First-principles data

BiSnPt2Ba (P21/m, no. 11) / r2SCAN+rVV10 / optical reflectivity R at 450 nm: 40 % / optical reflectivity R at 550 nm: 54 % / optical reflectivity R at 633 nm: 57 % / optical reflectivity R at 650 nm: 57 %
Sb2S3 (antimony trisulfide) (C2/m, no. 12), 121Sb Mössbauer resonance / r2SCAN+rVV10 / average isomer shift relative to InSb: -5.51 mm/s
ordered Cs0.5K0.5Au (Amm2, no. 38) / r2SCAN shifted to the HSE06 gap with spin–orbit coupling / real part of the refractive index for E ∥ a at 589 nm: 3.24 / b-axis refractive index at 589 nm: 2.80 / real part of the refractive index for E ∥ c at 589 nm: 2.59
Pt2YBaP2 (P-3m1, no. 164) / r2SCAN meta-GGA / Im ε_inter at ħω = 3 eV: 4.4 / Im ε_inter at ħω = 5 eV: 6.7
ThLiKSe3 (Cmcm, no. 63) / r2SCAN+rVV10 / hole effective mass along the a axis: 1.5 m_0 / hole eff. mass (b direction): 1.7 m_0 / c-axis hole mass mh,c: 3.9 m_0
NpC (R-3m) / r2SCAN meta-GGA / nearest-neighbour bond length d(Np–C): 2.52 angstrom
Pd9Cr2Mg (P4/mmm, no. 123) / r2SCAN meta-GGA / average partial charge on magnesium by Bader partitioning: 1.62 e / average partial charge on chromium by Bader partitioning: 1.03 e / average partial charge on palladium by Bader partitioning: -0.41 e
K2VBr4 (Cmmm) / HSE06 hybrid DFT / theoretical direct band gap: 3.92 eV